Calculated properties

Within HSEsol, Be on Si's site next to interstitial O in 4H-SiC in P63mc (in its lowest form at each charge) (remark: not checked against measurements) is found to have a relaxation volume (charge -2, Fermi level at the valence band top) of 7.5 Å³, a relaxation volume (charge -2, Fermi level at the conduction band bottom) of 6.7 Å³, a slope of the formation energy with tensile biaxial strain in the (001) plane (charge -2, Fermi level at the valence band top) of -9 meV/%, a slope of the formation energy with tensile strain under uniaxial stress along [100] (charge -2, Fermi level at the valence band top, minimum over orientations) of -20 meV/% and a slope of the formation energy with tensile strain under uniaxial stress along [100] (charge -2, Fermi level at the valence band top, maximum over orientations) of 30 meV/%.

A complex of Sn on the Hf site and a Li interstitial defect in monoclinic HfO2 (global-minimum configuration found for each charge state) was studied in HSE06 (remark: not checked against measurements), where its relaxation volume (charge +1, Fermi level at the valence band top) equals 3.7 Å³, its relaxation volume (charge +1, Fermi level at the conduction band bottom) equals 3.7 Å³, its slope of the formation energy with tensile biaxial strain in the (001) plane (charge +1, Fermi level at the valence band top) equals 15 meV/% and its slope of the formation energy with tensile strain under uniaxial stress along [100] (charge +1, Fermi level at the valence band top) equals -3 meV/%.